{"compound": "Ti2Mo", "space_group": "Fmmm, No. 69", "method": "HSE", "remark": "doubtful: it includes the strain energy of another functional's geometry", "formation energy per atom [eV/atom]": 0.03}
{"compound": "ordered Cs0.5Rb0.5ZnBi", "space_group": "P-3m1, No. 164", "method": "PBEsol+D3(BJ)", "formation energy per atom [eV/atom]": -0.23}
{"compound": "MgZnCdO3", "space_group": "P1", "method": "WC", "formation energy per atom [eV/atom]": -1.76}
{"compound": "NiIn6", "space_group": "P4/mmm, No. 123", "method": "HSE", "remark": "doubtful: it includes the strain energy of another functional's geometry", "formation energy per atom [eV/atom]": -0.03}
{"compound": "ordered NiGa0.25Al0.75", "space_group": "P4/mmm, No. 123", "method": "DFT-LDA", "formation energy per atom [eV/atom]": -0.65}
{"compound": "LaW2Al4", "space_group": "I4/mmm, No. 139", "method": "optB88-vdW", "formation energy per atom [eV/atom]": -0.21}
{"compound": "TaBSe", "space_group": "R-3m", "method": "rVV10", "formation energy per atom [eV/atom]": -0.71}
{"compound": "Cd5HgSTe5", "space_group": "P3m1, No. 156", "method": "PET-OMat-S (machine-learned potential)", "formation energy per atom [eV/atom]": -0.42}